Calculated properties

We ran r²SCAN on ScSe5 (Cmcm) and found that its mean atomic volume is 27.0 Å³/atom.

We ran r2SCAN+rVV10 on cubic Bi4Si3O12(110) with a hexagonal NbSe2(0001) overlayer and found that its smallest cross-interface atomic separation is 1.83 Å and its interface dipole Δ is 0.865 eV.

When hexagonal WN(0001)/tetragonal MgF2(100) is calculated with r2SCAN+rVV10 with HSE06 band edges (remark: this method failed a lab check: a barrier's change between two metals on one substrate), the Schottky barrier height for electrons is 3.16 eV and the Schottky barrier height for holes is 6.47 eV.

We ran r2SCAN+rVV10 with HSE06 band edges on an orthorhombic Li3PO4(100)/trigonal CaMg2Bi2(01-11) stack, lattice match 2 and found that its valence band discontinuity ΔEv (positive if higher in Li3PO4) is -2.86 eV and its conduction band discontinuity ΔEc (positive if higher in Li3PO4) is 4.54 eV.